DFT results

Formula; Symmetry; System; Theory; Result
Ir8Ge; I4/mmm; fixed Ni8Ge cell; r2SCAN; "⟨d_NN⟩ 2.456 Å; ⟨d_NN⟩ (Ir site, 12-fold coordination) 2.479 Å"
SrNi3O4; Cmmm; fixed SrCu3O4 cell; r2SCAN+rVV10; "average DOS within approximately ±0.2 eV of the Fermi level 0.464 states/eV per atom; spin polarisation of the electronic states near the Fermi level -98.76 %; largest atomic spin magnetic moment 1.221 Bohr magnetons"
In7N3As3Sb; Imm2; -; PBEsol; average DOS within approximately ±0.4 eV of the Fermi level 0.168 states/eV per atom
CoAlCl6; C2/m; -; optB88-vdW; volume per atom 20.7 Å³ per atom
C10H8N2S2; P21/c; at 2 GPa; HISS; conduction-band effective mass 1.12 mₑ
LiCdI3; C2/m; -0.8% uniaxial strain along [100]; PBEsol+D3; calculated E_g^dir 2.569 eV
Pd5Cu4; I4/mmm; -; PET-MAD-S 1.6 (machine-learned potential); incompressibility 156 GPa
Sr4Ag3Sn; Pmm2; +3% biaxial strain in the (001) plane; TM; average DOS within approximately ±0.2 eV of the Fermi level 0.743 states/eV per atom
Mo2Cr3Fe; R-3m; fixed Nb2Cr3Fe cell; PBEsol+DMFT; "maximum PM-phase persistent d-shell moment 0.716 Bohr magnetons; instantaneous d-shell moment (maximum over sites) 1.998 Bohr magnetons; quasiparticle mass enhancement factor m*/m_b 1.414"
Na2H4InO4I; P4/nmm; -; SevenNet-l3i5+D3(BJ) (machine-learned potential); "G_VRH 12.60 GPa; Young's modulus (Voigt–Reuss–Hill average) 33.51 GPa; elastic stiffness coefficient c11 40.94 GPa; elastic stiffness coefficient c12 26.55 GPa; elastic stiffness coefficient c13 28.90 GPa; elastic stiffness coefficient c33 46.28 GPa"
MgZn3Hg2Te6; C2; +1.6% isotropic strain within the (001) plane; PBEsol; conduction-band effective mass 0.05 mₑ
Hf3Nb3Pt2; Pmm2; -; r2SCAN; Debye temperature from elastic constants 322.6 K